First-principles data

Cr1 Mn1 V2 [Fm3̄m] / DFT (PBEsol) / elastic constant C44: 76.19 GPa / Poisson's ratio (Hill): 0.316 / speed of sound (longitudinal, polycrystalline): 7.278 km s⁻¹ / transverse elastic wave velocity in the polycrystal: 3.775 km s⁻¹ / Debye temperature from elastic constants: 554.8 K
Cu3 Hf1 Zr2 [P4/mmm] / PET-OMat-S (machine-learned potential) / elastic constant C44: 44.15 GPa / Poisson's ratio (Hill): 0.399 / speed of sound (longitudinal, polycrystalline): 4.109 km s⁻¹ / transverse elastic wave velocity in the polycrystal: 1.682 km s⁻¹ / Debye temperature from elastic constants: 219.3 K
Ba2 Ca1 Ru1 Se6 [I4/m] / MACE-MPA-0 (machine-learned potential) / elastic constant C44: 16.60 GPa / Poisson's ratio (Hill): 0.323 / speed of sound (longitudinal, polycrystalline): 3.769 km s⁻¹ / transverse elastic wave velocity in the polycrystal: 1.927 km s⁻¹ / Debye temperature from elastic constants: 210.7 K
Ag1 Al4 Cu2 [R3̄m] / PET-OMat-S (machine-learned potential) / elastic constant C44: 35.44 GPa / Poisson's ratio (Hill): 0.341 / speed of sound (longitudinal, polycrystalline): 4.980 km s⁻¹ / transverse elastic wave velocity in the polycrystal: 2.443 km s⁻¹ / Debye temperature from elastic constants: 318.2 K
FePb4 [P4/mcc], on the lattice of FeSn4 / DFT (PBEsol) / elastic constant C44: 21.46 GPa / maximum local spin moment: 1.486 μB
Al2 B2 Ga1 N5 [I4̄m2] / PET-OMat-S+D3(BJ) (machine-learned potential) / elastic constant C44: 177.7 GPa / Poisson's ratio (Hill): 0.232 / theoretical Vickers hardness (Hv, empirical model): 24.01 GPa / speed of sound (longitudinal, polycrystalline): 10.50 km s⁻¹ / transverse elastic wave velocity in the polycrystal: 6.200 km s⁻¹ / Debye temperature from elastic constants: 996.4 K
Br6 Cr1 Mg1 Rb1 [P312] / PET-OMat-S (machine-learned potential) / elastic constant C44: 5.31 GPa / Poisson's ratio (Hill): 0.290 / speed of sound (longitudinal, polycrystalline): 2.626 km s⁻¹ / transverse elastic wave velocity in the polycrystal: 1.428 km s⁻¹ / Debye temperature from elastic constants: 145.5 K
Mo8 V1 [I4/mmm] / PET-OMat-S (machine-learned potential) / elastic constant C44: 87.77 GPa / Poisson's ratio (Hill): 0.310 / speed of sound (longitudinal, polycrystalline): 6.277 km s⁻¹ / transverse elastic wave velocity in the polycrystal: 3.296 km s⁻¹ / Debye temperature from elastic constants: 439.9 K
Ag1 Al2 La1 Pt2 [P3̄m1] / PET-MAD-S 1.6 (machine-learned potential) / elastic constant C44: 37.73 GPa / Poisson's ratio (Hill): 0.319 / speed of sound (longitudinal, polycrystalline): 3.986 km s⁻¹ / transverse elastic wave velocity in the polycrystal: 2.056 km s⁻¹ / Debye temperature from elastic constants: 255.8 K
Co1 Pd2 [I4/mmm] / PET-OMat-S (machine-learned potential) / elastic constant C44: 94.70 GPa / Poisson's ratio (Hill): 0.300 / speed of sound (longitudinal, polycrystalline): 4.802 km s⁻¹ / transverse elastic wave velocity in the polycrystal: 2.564 km s⁻¹ / Debye temperature from elastic constants: 354.1 K
As2 Ga4 N1 P1 [P4̄m2] / BEEF-vdW / elastic constant C44: 57.44 GPa / Poisson's ratio (Hill): 0.240 / theoretical Vickers hardness (Hv, empirical model): 7.121 GPa / speed of sound (longitudinal, polycrystalline): 5.277 km s⁻¹ / transverse elastic wave velocity in the polycrystal: 3.087 km s⁻¹ / Debye temperature from elastic constants: 376.3 K
Ca3 S1 Te2 [P3̄m1] / SevenNet-0 (machine-learned potential) / elastic constant C44: 24.45 GPa / Poisson's ratio (Hill): 0.284 / speed of sound (longitudinal, polycrystalline): 4.298 km s⁻¹ / transverse elastic wave velocity in the polycrystal: 2.362 km s⁻¹ / Debye temperature from elastic constants: 253.2 K
AgAlHfSe4 [I-4] / PET-OMAD-S (machine-learned potential) / elastic constant C44: 13.77 GPa / Poisson's ratio (Hill): 0.326 / speed of sound (longitudinal, polycrystalline): 2.696 km s⁻¹ / transverse elastic wave velocity in the polycrystal: 1.370 km s⁻¹ / Debye temperature from elastic constants: 152.9 K
Al1 C1 Fe2 Pd1 [P4/mmm] / DFT (LDA) (remark: doubtful) / elastic constant C44: 36.12 GPa / MAE (positive for easy axis): -0.074 meV/atom / MCA energy density (+ easy axis, − easy plane): -1.071 MJ/m³ / μ_orb of the most magnetic element: 0.015 μB / Poisson's ratio (Hill): 0.344 / speed of sound (longitudinal, polycrystalline): 6.492 km s⁻¹
Co1 Hf5 Mn4 [P4/mmm] / MACE-MPA-0 (machine-learned potential) / elastic constant C44: 74.21 GPa / Poisson's ratio (Hill): 0.254 / speed of sound (longitudinal, polycrystalline): 4.388 km s⁻¹ / transverse elastic wave velocity in the polycrystal: 2.522 km s⁻¹ / Debye temperature from elastic constants: 332.4 K
Co1 Ni1 Y2 [P4/mmm] / SevenNet-l3i5 (machine-learned potential) / elastic constant C44: 11.55 GPa / Poisson's ratio (Hill): 0.393 / speed of sound (longitudinal, polycrystalline): 4.199 km s⁻¹ / transverse elastic wave velocity in the polycrystal: 1.765 km s⁻¹ / Debye temperature from elastic constants: 221.8 K